{"formula": "N on O's site with added F near the interface of amorphous Al2O3 on amorphous InGaZnO4", "case": "2.5 Å into the amorphous InGaZnO4 from interface 1", "xc": "HSE06", "remark": "one site in one model", "maximum Hirshfeld spin moment on a single atom (N), charge state -1 [μB]": 0.79}